| Formula | Space group | Functional | r2SCAN gap without SOC [eV] |
|---|---|---|---|
| Ag2Br6CaHg | R3 | DFT-r2SCAN | 1.38 |
| C12H12ClN3O5 | P-1 | DFT-r2SCAN | 2.12 |